First-principles data

r2SCAN meta-GGA gives VPd2 on top of β-Ga2O3 (-201) an interface energy of 1.08 J/m². r2SCAN meta-GGA predicts that Zr2Si on AlGaN2(0001) has an interface energy of -0.07 J/m². r2SCAN meta-GGA gives IrSn2 on top of diamond (110) an interface energy of 4.20 J/m². r2SCAN meta-GGA gives Lu3Si5 on AlGaAs2(001) an interface energy of 0.33 J/m².